r2SCAN run on orthorhombic distrontium silicide finished: lattice thermal conductivity in its best direction at 300 K by the Boltzmann equation in r2SCAN = 1.65 W/(m K), rise in the lattice thermal conductivity in r2SCAN at 300 K with one isotope of each element = 0.5 %
r2SCAN+rVV10 run on BaCdSbF in P4/nmm finished: lattice thermal conductivity in its best direction at 300 K by the Boltzmann equation in r2SCAN = 2.87 W/(m K)
r2SCAN+rVV10 run on stannite copper magnesium tin sulfide finished: lattice thermal conductivity in its best direction at 300 K by the Boltzmann equation in r2SCAN = 6.66 W/(m K)
r2SCAN+rVV10 run on rhombohedral Mg₄GeSi in R3̄m finished: lattice thermal conductivity in its best direction at 300 K by the Boltzmann equation in r2SCAN = 7.39 W/(m K)
r2SCAN run on tetragonal Sr₂LaAgF₈ in I4/mmm finished: lattice thermal conductivity in its best direction at 300 K by the Boltzmann equation in r2SCAN = 2.55 W/(m K)
r2SCAN run on SrGa2O4 in P21/m finished: lattice thermal conductivity in its best direction at 300 K by the Boltzmann equation in r2SCAN = 10.86 W/(m K)
r2SCAN+rVV10 run on monoclinic AgMgInTe₃ in Cm finished: lattice thermal conductivity in its best direction at 300 K by the Boltzmann equation in r2SCAN = 2.00 W/(m K)
r2SCAN run on CuGeAsS in Pmn21, temperature: 300 finished: lattice thermal conductivity in its best direction at 300 K by the Boltzmann equation in r2SCAN = 11.69 W/(m K), mean lattice thermal conductivity with one isotope of each element at 300 K by the Boltzmann equation in r2SCAN = 10.25 W/(m K), share of the heat-carrying phonons' scattering that is by four-phonon collisions at 300 K by the Boltzmann equation in r2SCAN = 11.4 %, free path beyond which half of the heat is carried at 300 K by the Boltzmann equation in r2SCAN = 152.6 nm, lattice thermal conductivity along a at 300 K by the Boltzmann equation in r2SCAN = 11.69 W/(m K), lattice thermal conductivity along b at 300 K by the Boltzmann equation in r2SCAN = 9.31 W/(m K)
r2SCAN run on rhombohedral In₆WO₁₂ in R3̄ finished: lattice thermal conductivity in its best direction at 300 K by the Boltzmann equation in r2SCAN = 4.06 W/(m K)
r2SCAN+rVV10 run on I-copper tungsten selenide finished: lattice thermal conductivity in its best direction at 300 K by the Boltzmann equation in r2SCAN = 6.24 W/(m K)
r2SCAN+rVV10 run on CdInSbTe in R3m finished: lattice thermal conductivity in its best direction at 300 K by the Boltzmann equation in r2SCAN = 5.54 W/(m K), rise in the lattice thermal conductivity in r2SCAN with dispersion forces at 300 K with one isotope of each element = 1.08 %
r2SCAN run on tetragonal Mg₂HgZnS₄ in I4̄2m finished: lattice thermal conductivity in its best direction at 300 K by the Boltzmann equation in r2SCAN = 4.29 W/(m K)